## SrGaGeH (P3m1)
DD-RSH-CAM with spin-orbit coupling results
calculated excess of the least direct gap over the band gap by DD-RSH-CAM: 0.47 eV

## YInSe3 (R3m)
DD-RSH-CAM with spin-orbit coupling results
calculated excess of the least direct gap over the band gap by DD-RSH-CAM: 0.00 eV

## Ca3PbS4 (R-3m)
DD-RSH-CAM with spin-orbit coupling results
calculated excess of the least direct gap over the band gap by DD-RSH-CAM: 0.00 eV

## Ag$_2$CdSiTeS$_3$ (Cm)
DD-RSH-CAM with spin-orbit coupling results
calculated excess of the least direct gap over the band gap by DD-RSH-CAM: 0.20 eV

## SrCu2O2 (I41/amd)
DD-RSH-CAM with spin-orbit coupling results
calculated excess of the least direct gap over the band gap by DD-RSH-CAM: 0.11 eV

## Bi$_6$TiO$_8$(PO$_4$)$_2$ (C2)
DD-RSH-CAM with spin-orbit coupling results
calculated excess of the least direct gap over the band gap by DD-RSH-CAM: 0.00 eV

## gamma-Sn$_3$N$_4$
DD-RSH-CAM with spin-orbit coupling results
calculated excess of the least direct gap over the band gap by DD-RSH-CAM: 0.00 eV

## K$_2$Ti$_2$O$_5$ (C2/m)
DD-RSH-CAM results
calculated excess of the least direct gap over the band gap by DD-RSH-CAM: 0.01 eV

## Mg$_6$N$_3$I$_2$Br (P$\bar{3}$m1)
DD-RSH-CAM with spin-orbit coupling results
calculated excess of the least direct gap over the band gap by DD-RSH-CAM: 0.00 eV

## SrMg$_3$GeN$_4$ (Cm)
DD-RSH-CAM with spin-orbit coupling results
calculated excess of the least direct gap over the band gap by DD-RSH-CAM: 0.02 eV

## Na$_3$WN$_3$ (Cc)
DD-RSH-CAM with spin-orbit coupling results
calculated excess of the least direct gap over the band gap by DD-RSH-CAM: 0.00 eV

## InVO$_4$ (Cmcm)
DD-RSH-CAM with spin-orbit coupling results
calculated excess of the least direct gap over the band gap by DD-RSH-CAM: 0.00 eV

## LiAgGa$_2$Te$_4$ (I$\bar{4}$)
DD-RSH-CAM with spin-orbit coupling results
calculated excess of the least direct gap over the band gap by DD-RSH-CAM: 0.00 eV

## Ag$_2$GaAlTe$_4$ (I$\bar{4}$)
DD-RSH-CAM with spin-orbit coupling results
calculated excess of the least direct gap over the band gap by DD-RSH-CAM: 0.00 eV

## MgCd$_2$ZnSe$_4$ (I$\bar{4}$)
DD-RSH-CAM with spin-orbit coupling results
calculated excess of the least direct gap over the band gap by DD-RSH-CAM: 0.00 eV

## Ag$_2$SiS$_3$ (Cc)
DD-RSH-CAM with spin-orbit coupling results
calculated excess of the least direct gap over the band gap by DD-RSH-CAM: 0.30 eV